Calculated properties

r2SCAN with spin–orbit coupling run on monoclinic Sn2Te5 [#12] (remark: The undoped crystal's own electrons and holes change the coefficient by 10 μV/K or more up to 10¹⁸ per cm³ at 300 K, up to 10¹⁹ at 600 K and up to 10¹⁹ at 900 K, and the second set's often at heavier doping and lower temperature too. Those values hang on the gap, and on giving electrons and holes the same relaxation time. r2SCAN usually makes a gap too narrow. HSE06 gives these bands a gap of 0.32 eV) finished: undoped Seebeck coefficient (best conducting, 300 K) = 147 μV/K, undoped Seebeck coefficient (best conducting, 600 K) = 114 μV/K, undoped Seebeck coefficient (best conducting, 900 K) = 91 μV/K, undoped Seebeck coefficient (second, 300 K) = -159 μV/K, undoped Seebeck coefficient (second, 600 K) = -102 μV/K, undoped Seebeck coefficient (second, 900 K) = -40 μV/K
r2SCAN with spin–orbit coupling run on tetragonal AgYTe2 [#113] (remark: The undoped crystal's own electrons and holes change the coefficient by 10 μV/K or more up to 10¹⁸ per cm³ at 900 K, and the second set's often at heavier doping and lower temperature too. Those values hang on the gap, and on giving electrons and holes the same relaxation time. r2SCAN usually makes a gap too narrow. HSE06 gives these bands a gap of 1.38 eV) finished: undoped Seebeck coefficient (600 K) = 144 μV/K, undoped Seebeck coefficient (900 K) = 73 μV/K
HSE06 with spin–orbit coupling run on tetragonal WCu2Te4 [#121] finished: undoped Seebeck coefficient (600 K) = 439 μV/K, undoped Seebeck coefficient (900 K) = 318 μV/K
HSE06 with spin–orbit coupling run on hexagonal InSrAsO [#186] finished: undoped Seebeck coefficient (900 K) = -475 μV/K
r2SCAN with spin–orbit coupling run on monoclinic Cd2BiAg3O6 [#12] (remark: The undoped crystal's own electrons and holes change the coefficient by 10 μV/K or more up to 10²¹ per cm³ at 300 K, up to 10²¹ at 600 K and up to 10²¹ at 900 K, and the second set's often at heavier doping and lower temperature too. Those values, of which some even have their sign reversed, hang on the overlap, and on giving electrons and holes the same relaxation time. r2SCAN can close a real gap. HSE06 gives these bands a gap of 0.76 eV) finished: undoped Seebeck coefficient (300 K) = 8 μV/K, undoped Seebeck coefficient (600 K) = -4 μV/K, undoped Seebeck coefficient (900 K) = -12 μV/K
r2SCAN with spin–orbit coupling run on orthorhombic ordered W0.5Mo0.5S2 [#35] (remark: The undoped crystal's own electrons and holes change the coefficient by 10 μV/K or more up to 10¹⁸ per cm³ at 900 K, and the second set's often at heavier doping and lower temperature too. Those values hang on the gap, and on giving electrons and holes the same relaxation time. r2SCAN usually makes a gap too narrow. HSE06 gives these bands a gap of 1.49 eV) finished: undoped Seebeck coefficient (a, 600 K) = -53 μV/K, undoped Seebeck coefficient (a, 900 K) = -33 μV/K, undoped Seebeck coefficient (b, 600 K) = 105 μV/K, undoped Seebeck coefficient (b, 900 K) = 96 μV/K, undoped Seebeck coefficient (c, 600 K) = -186 μV/K, undoped Seebeck coefficient (c, 900 K) = -137 μV/K
r2SCAN with spin–orbit coupling run on orthorhombic SnCdCu2Te2S2 [#42] (remark: The undoped crystal's own electrons and holes change the coefficient by 10 μV/K or more up to 10¹⁹ per cm³ at 300 K, up to 10²⁰ at 600 K and up to 10²⁰ at 900 K, and the second set's often at heavier doping and lower temperature too. Those values, of which some even have their sign reversed, hang on the gap, and on giving electrons and holes the same relaxation time. r2SCAN usually makes a gap too narrow. HSE06 gives these bands a gap of 0.53 eV) finished: undoped Seebeck coefficient (a, 300 K) = 19 μV/K, undoped Seebeck coefficient (a, 600 K) = 47 μV/K, undoped Seebeck coefficient (a, 900 K) = 57 μV/K, undoped Seebeck coefficient (b, 300 K) = -217 μV/K, undoped Seebeck coefficient (b, 600 K) = -188 μV/K, undoped Seebeck coefficient (b, 900 K) = -162 μV/K
HSE06 with spin–orbit coupling run on tetragonal AlHg2AgS4 [#121] finished: undoped Seebeck coefficient (900 K) = -669 μV/K
HSE06 with spin–orbit coupling run on hexagonal PtBa [#194] finished: undoped Seebeck coefficient (a, 300 K) = -23 μV/K, undoped Seebeck coefficient (a, 600 K) = -32 μV/K, undoped Seebeck coefficient (a, 900 K) = -30 μV/K, undoped Seebeck coefficient (c, 300 K) = -3 μV/K, undoped Seebeck coefficient (c, 600 K) = -8 μV/K, undoped Seebeck coefficient (c, 900 K) = -10 μV/K
HSE06 with spin–orbit coupling run on AgMgGaTe3 [Cm] finished: undoped Seebeck coefficient (best conducting, 600 K) = -164 μV/K, undoped Seebeck coefficient (best conducting, 900 K) = -146 μV/K, undoped Seebeck coefficient (second, 600 K) = -495 μV/K, undoped Seebeck coefficient (second, 900 K) = -314 μV/K, undoped Seebeck coefficient (third, 600 K) = -890 μV/K, undoped Seebeck coefficient (third, 900 K) = -612 μV/K
HSE06 with spin–orbit coupling run on monoclinic IrAsP [#14] finished: undoped Seebeck coefficient (best conducting, 600 K) = 820 μV/K, undoped Seebeck coefficient (best conducting, 900 K) = 594 μV/K, undoped Seebeck coefficient (second, 600 K) = 751 μV/K, undoped Seebeck coefficient (second, 900 K) = 556 μV/K, undoped Seebeck coefficient (third, 600 K) = -64 μV/K, undoped Seebeck coefficient (third, 900 K) = 3 μV/K
r2SCAN with spin–orbit coupling run on chalcopyrite ZnSiP2 [#122] finished: undoped Seebeck coefficient (a, 900 K) = -194 μV/K, undoped Seebeck coefficient (c, 900 K) = -63 μV/K